Computed values

* CsNaPtC₂ (cesium sodium platinum carbide) in No. 156: DFT-r2SCAN magnetic moment per atom 0.00 μ_B/atom
* Ta5Ir2B12 in Immm, no spin: DFT-PBE volume 9.4 A^3/atom
* LuMn2Si2C in P4/mmm: DFT-r2SCAN mass density 7.36 g/cc, energy above the convex hull of competing phases 93 meV per atom, crystal binding energy relative to isolated atoms 5.04 eV atom⁻¹, density of states at the Fermi level 0.33 per eV per atom
* MoPO₄ in No. 63: r2SCAN+U transport spin polarization for the optimal current direction 0.0 %, maximum altermagnetic splitting ΔE_max 0.00 eV, average AM spin splitting 0.000 eV, energy by which the lowest altermagnetic ordering is favored over its best non-AM competitor -1.9 meV per magnetic atom
* CrBaSi₂O₆ in No. 123: r2SCAN+U calculated E_gap 2.75 eV
* LuSI in No. 131: DFT-PBE E_form -1.72 eV atom⁻¹
* ErSeI in No. 59: DFT-PBE volume 40.0 A^3/atom
* Cs₃NbTe₄ (cesium niobium telluride) in No. 36: DFT-PBE E_form -0.85 eV atom⁻¹